First-principles data

Calculations on a substitutional Cd impurity at the Al site (Cd_Al) (site 3 of 4) in kyanite (Al2SiO5) [P-1] (1 in 8) with TPSS yield a total magnetization of the cell of 1 Bohr magnetons and a largest local spin magnetic moment μ_spin of 0.211 Bohr magnetons.
Calculations on a neutral Br vacancy (next to 3 Li) in LiSbBr4 [R-3m] (24-atom cell) with PBEsol+D3(BJ) (remark: doubtful: the moment doesn't fit the electron count, so bands are partly filled on this k-mesh) yield a total magnetization of the cell of 0.552 Bohr magnetons and a largest local spin magnetic moment μ_spin of 0.060 Bohr magnetons.
With PBEsol, we obtain for a neutral Si-on-Co antisite in HfCoNiSi2 [I-4m2] (25-atom cell) (remark: doubtful) a total magnetization of the cell of 1.106 Bohr magnetons.
Calculations on a substitutional As impurity at the Se site (As_Se) in GaLiSSe [Pmn21] (25% As) with LDA (remark: doubtful) yield a total magnetization of the cell of 0.500 Bohr magnetons and a largest local spin magnetic moment μ_spin of 0.127 Bohr magnetons.
With LDA, we obtain for a substitutional Bi impurity at the Mo site (Bi_Mo) in MoWS4 [P-3m1] (1 in 8) (remark: doubtful) a total magnetization of the cell of 0.923 Bohr magnetons.
With r²SCAN, we obtain for Cd substituting for In (site 2 of 2) in In2BAlN4 [I-4] (1 in 10) a total magnetization of the cell of 0.994 Bohr magnetons and a largest local spin magnetic moment μ_spin of 0.110 Bohr magnetons.
Calculations on a neutral missing F atom (v_F) in IrRb2F6 [P-3m1] (27-atom cell) with r²SCAN yield a total magnetization of the cell of 0.310 Bohr magnetons and a largest local spin magnetic moment μ_spin of 0.448 Bohr magnetons.
Calculations on a neutral N vacancy (site 1 of 4) in MgZnSi2N4 [P21] (32-atom cell) with PBE yield a total magnetization of the cell of 1 Bohr magnetons and a largest local spin magnetic moment μ_spin of 0.064 Bohr magnetons.
With LDA, we obtain for C substituting for N (next to 3 Al and 3 Y) in Y2ScAlN4 [R-3m] (1 in 16) a total magnetization of the cell of 0.969 Bohr magnetons and a largest local spin magnetic moment μ_spin of 0.348 Bohr magnetons.
Calculations on a neutral missing As atom (v_As) in InAs (32-atom cell) with PBE (remark: doubtful) yield a total magnetization of the cell of 0.348 Bohr magnetons and a largest local spin magnetic moment μ_spin of 0.018 Bohr magnetons.
With HSE06, we obtain for a neutral Ga vacancy (site 1 of 5) in Ga5AlSb6 [P3m1] (36-atom cell) (remark: doubtful: a missing or small moment may come from starting with too little spin, or none) a total magnetization of the cell of 0.000 Bohr magnetons and a largest local spin magnetic moment μ_spin of 0.000 Bohr magnetons.
With PBEsol, we obtain for a neutral missing Si atom (v_Si) in Mg2SiO4 [Pbam] (28-atom cell) (remark: doubtful: the moment doesn't fit the electron count, so bands are partly filled on this k-mesh) a total magnetization of the cell of 1.832 Bohr magnetons and a largest local spin magnetic moment μ_spin of 0.385 Bohr magnetons.
With PBE+D3, we obtain for a neutral missing Zn atom (v_Zn) in Zn2SSe [P-4m2] (32-atom cell) (remark: doubtful: the moment doesn't fit the electron count, so bands are partly filled on this k-mesh) a total magnetization of the cell of 0.886 Bohr magnetons and a largest local spin magnetic moment μ_spin of 0.208 Bohr magnetons.
With PBE, we obtain for a substitutional F impurity at the O site (F_O) (site 2 of 4) in Ti2SrBaO6 [P4mm] (1 in 24) (remark: doubtful) a total magnetization of the cell of 0.001 Bohr magnetons and a largest local spin magnetic moment μ_spin of 0.000 Bohr magnetons.
Calculations on a substitutional Hg impurity at the Al site (Hg_Al) in AlInSc3N5 [R3m] (1 in 4) with r²SCAN (remark: doubtful) yield a total magnetization of the cell of 1 Bohr magnetons.
Calculations on a substitutional Ta impurity at the Hf site (Ta_Hf) in tetragonal HfO2 (under -2% of biaxial strain in the (001) plane, 1 in 8) with PBE yield a total magnetization of the cell of 1 Bohr magnetons and a largest local spin magnetic moment μ_spin of 0.698 Bohr magnetons.